| crystal | space group | system | method | remark | result |
|---|---|---|---|---|---|
| NiRuSi | - | (001) slab, about 10 Å thick (on the ordered crystal's own axes), with Ir for the outermost Ni | DFT-PBEsol | - | average nearest-neighbour interatomic distance 2.342 Å; thickness d from the bottommost to the topmost atom 9.589 Å; nearest-neighbour distance from a substitution site to the rest of the slab 2.321 Å |
| Zr3MgN | No. 47 | neutral antisite zirconium on the magnesium sublattice (ZrMg), 30-atom cell, from the pure elements | DFT-HSE06 | doubtful: it includes the strain energy of another functional's geometry | defect formation enthalpy ΔHf 0.68 eV |
| Co6NbTi | No. 187 | substitutional tungsten on the niobium site (WNb), 1 in 6 | DFT-HSE06 | - | substitution energy E_sub 0.52 eV |
| Co3RhMn4(1 0 0) surface | No. 139 | 6.1 Å film | DFT-PBEsol | - | γ_surf 2.64 J/m2 |
| PuIn | P4/mmm | (110) surface, 6.6 Å film | DFT-HSE06 | - | DOS near EF (about ±0.2 eV) 0.507 states/eV per atom; electron spin polarization in an energy window around EF 52.19 %; maximum local spin moment 5.336 μ_B |
| Ni2CoMo | No. 63 | - | r²SCAN+rVV10 | - | formation energy 0.04 eV/atom |
| Ag13In3 | Amm2 | Si substituting for In (next to 11 Ag and 1 In), 1 in 6 | DFT-r2SCAN | - | substitution energy E_sub 1.14 eV |
| Pd2B | Pnnm | (010) surface, 12.7 Å film | SG4 | doubtful: it includes the strain energy of another functional's geometry | γ_surf 1.89 J/m2 |